With transition-state theory on r2SCAN+rVV10 (no better than guessing on published processes), we obtain for the initial uptake of tricarbonyl(trimethylenemethane)ruthenium after the inhibitor acetic acid (100 Pa; a layer with a one-molecule gap in each cell wherever it stays) on disordered RuO2 layer on Ru(0001), with 3.8 OH per nm² (a model of ruthenium's native oxide) versus amorphous SiO2 with 4.1 OH per nm² (precursor at 10 Pa) (remark: this method missed its lab check on sticking probabilities; first steps on ideal surfaces, not a film's selectivity; one patch of a glass that a learned potential made; the reference surface relaxed to a lower form; the slab has a lower form; this approach missed its lab check on selectivity; uptake on oxidised Ru is rough) a log₁₀(r(oxidised Ru)/r(SiO2)), T = 150 °C of 3.2.